DFT results

Task: estimate the HSE result for a Zn atom (bonded to 3 O at 1.95 to 2.00 Å; 2.2 Å from the defect's centre; 1.5 Å into the amorphous InGaZn4O7 from the interface) at an O vacancy with added 2 H (charge +4; 0.5 Å into the amorphous InGaZn4O7 from the interface) in a stack of amorphous HfO2 on amorphous InGaZn4O7 (remark: one small model of the interface; includes a wider rearrangement of the stack; an unsure alignment; atoms move off their sites; the passivant doesn't stay bonded at the defect; the defect has rebonded away from its first site).
Answer: intrinsic-atomic-orbital (IAO) charge of Zn (ground state) 1.50 e

Task: estimate the harmonic transition-state theory on rev-vdW-DF2 result for Cu–CF2C(O)CHC(CF3)O bond cleavage in Cu(CF2C(O)CHC(CF3)O)*, giving Cu* and CF2C(O)CHC(CF3)O*, on Al/Cu-terminated η2-CuAl(001) (axes b < c < a) (remark: this method missed its lab check on barriers; DFT didn't follow the whole path).
Answer: log10 of the forward rate constant in s⁻¹ (200 °C) 6.9, log10 of the forward rate constant in s⁻¹ (300 °C) 7.9, log10 of the forward rate constant in s⁻¹ (400 °C) 8.6 and log10 of the backward rate constant in s⁻¹ (300 °C, per site at unit coverages) 6.0

Q: What does r²SCAN give for Be on C's site next to Si on C's site in C (Fd-3m) (in its lowest form at each charge)?
A: The lowest principal value of the elastic dipole (positive if it expands the crystal) (charge -1, Fermi level at the valence band top) is 19.1 eV, the middle principal value of the elastic dipole (positive if it expands the crystal) (charge -1, Fermi level at the valence band top) is 39.2 eV and the highest principal value of the elastic dipole (positive if it expands the crystal) (charge -1, Fermi level at the valence band top) is 39.2 eV.

Q: What does HSE06 ΔSCF on r2SCAN+rVV10 geometries give for an N atom (in C4H10N; bonded to 2 C, and to Si of the surface) of reacted Ta(NtBu)(NEt2)3 (split into C12H29N3Ta (on Si) and C4H10N (on Si)) on bare (100)-oriented silicon surface with asymmetric dimers in a primitive (2×2) pattern (coverage 0.42 × 10¹⁴ cm⁻²) (remark: its lab check passed, but had no case like this; other products may be lower)?
A: The core-level N 1s binding energy (from the vacuum level of the adsorbate-free surface, calibrated to one measured line) is 402.68 eV.

Task: estimate the r²SCAN result for an In atom (bonded to 6 O; 3.59 Å from the defect) at interstitial H (charge +1; as a hydroxyl; nearest metals In at 2.6 Å, In at 2.8 Å, In at 2.8 Å, Ga at 3.3 Å and In at 3.6 Å) in amorphous oxide of In and Ga in the atomic ratio 2:1 (remark: not checked against measurements; a learned potential made the glass; without the cell's charged background, about 0.2 eV higher per unit of positive charge; with the core hole its sign may differ).
Answer: initial-state In 1s binding-energy shift (relative to its element's mean in the defect-free film) -0.38 eV and initial-state In 1s binding-energy shift (relative to the same atom without the defect) -0.21 eV

Q: What does r²SCAN give for an O atom (bonded to 3 Ga; 3.24 Å from the defect) at an O vacancy (charge 0; the missing O was bonded to 1 In and 2 Ga; nearest metals Ga at 1.5 Å, In at 1.8 Å, Ga at 2.3 Å, Ga at 3.2 Å and Ga at 3.4 Å) in amorphous oxide of In and Ga in the atomic ratio 1:5 (remark: such values missed their lab check; a learned potential made the glass)?
A: The quadrupole coupling C_Q of ¹⁷O is 4.73 MHz and the field-gradient asymmetry η is 0.59.

Q: What does r2SCAN+rVV10 give for a single magnesium atom on the clean, distorted (100) face of cubic TaN (remark: this method missed its lab check on metal adatoms; the slab's magnetism may be an artefact; a soft, vacancy-free slab, unlike the real crystal)?
A: The adsorption energy from the free atom (negative if bound) is -1.334 eV.

Q: What does r²SCAN give for platinum cobaltate (R-3m) (delafossite structure, uniaxial tension along [10-10], all other stress components relaxed)?
A: The true tensile stress (at 1% tensile strain) is 2.96 GPa, the true tensile stress (at 2.5% tensile strain) is 7.22 GPa, the true tensile stress (at 5% tensile strain) is 14.0 GPa, the true tensile stress (at 7.5% tensile strain) is 20.5 GPa, the true tensile stress (at 10% tensile strain) is 26.2 GPa and the true tensile stress (at 12.5% tensile strain) is 30.9 GPa.

Task: estimate the rev-vdW-DF2 result for an ordered monolayer of the phosphonic acid C11H23O3P (R-PO(OH)2 → RPO3H* + ½ H2, R = undec-10-enyl) on bare (100)-oriented copper surface (1-molecule cell, 3.94 molecules/nm²) (remark: this kind of calculation missed its lab check).
Answer: monolayer thickness (from the uncoated surface's top atom to the molecules', not counting H) 13.1 Å

Task: estimate the HSE06 ΔSCF on r2SCAN+rVV10 geometries result for a Si atom (bonded to N and 3 C; one of 2 alike) of intact adsorbed SiMe3(NHSiMe3) on bare hexagonal La2O3(0001) (coverage 0.83 per nm²) (remark: its lab check passed, but had no case like this; a little less sure, as it converged slowly).
Answer: core-level Si 2p3/2 binding energy (from the vacuum level of the adsorbate-free surface, calibrated to one measured line) 105.50 eV

Task: estimate the GGA-PBEsol result for the vacancy-O pair (V(Zr)–O(i)) in zirconium trialuminide (I4/mmm) (Al3Zr-type structure) (remark: not checked against measurements).
Answer: formation energy relative to that of O's most stable site (extreme Al-rich limit, where a native defect costs no energy) 0.00 eV, formation energy relative to that of O's most stable site (extreme Zr-rich limit, where a native defect costs no energy) 1.98 eV and formation energy relative to that of O's most stable site (chemical potentials midway between their two extremes) 0.68 eV

Task: estimate the r2SCAN+rVV10 result for the band of the Si-O stretch of OH bonded to Ru and Si (one mode per cell) at the reacting site after the step O-Ru(C5H5)* + HCOOH → O-Ru(O2CH)* + CpH (earlier: RuCp2 binds at O-H and loses Cp as CpH) on (101) surface of α-cristobalite SiO2 with 4.9 Q³ silanols/nm² (cell area 1.6 nm²) (remark: not checked against measurements; the product may have lower forms; less sure, as it couples to atoms that were held).
Answer: infrared intensity (per cell, field normal to the surface) 21 km/mol

Task: estimate the GGA-PBEsol result for the band of the antisymmetric C-H stretch of CH3 bonded to Al (4 modes per cell) at the reacting site before the step AlMe2* → AlMe* + Me* (earlier: AlMe3 monomer dissociates at its bond to Me) on bare a-InGaZnO4 (cell area 1.2 nm²) (remark: one small patch, and a learned potential made the glass).
Answer: mean length of the stretching bonds 1.107 Å

Q: What does r2SCAN+rVV10//rev-vdW-DF2 give for the reaction MoH2(cyclo[CCHCHCHCH])(Cp)* → MoH2(Cp)* + cyclo[CCHCHCHCH]* on Si-terminated Mo5Si3(110) (remark: this method puts whole depositions too far uphill)?
A: The reaction energy (each species adsorbed separately) is -1.06 eV.

Task: estimate the PBEsol ΔSCF on r2SCAN+rVV10 geometries result for a surface O atom (bonded to 2 Hf; 0.2 Å below the adsorbate-free surface's top heavy atom) beside reacted SiCl4 (split into Cl3Si (on Hf and O) and Cl (on Hf)) on bare monoclinic HfO2(001) (coverage 0.95 per nm²) (remark: its lab check passed, but had no case like this; the surface is metastable, as it has a lower form; includes a rearrangement of the slab; other products may be lower).
Answer: core-level O 1s binding energy (from the vacuum level of the adsorbate-free surface, calibrated to one measured line) 535.18 eV and core-level O 1s binding-energy shift (relative to the substrate's own line) -1.00 eV

Task: estimate the TASK on r2SCAN+rVV10 geometries result for 2H-WSe2 (P63/mmc) with Sn on 4.17% of the W sites (6.7×10²⁰ cm⁻³) (bulk layered crystal, periodic array of neutral dopants, at the undoped r2SCAN+rVV10 lattice, site symmetry -6m2, no spin-orbit coupling) (remark: not checked against measurements; another form is close in energy, and other methods may prefer it).
Answer: shift of the conduction band edge on doping (aligned at the host's cores) 0.007 eV, spectral weight kept by the conduction band edge 85 %, share of the conduction band edge on Sn 1.9 % and spin splitting of the conduction band edge (minority minus majority) 0.101 eV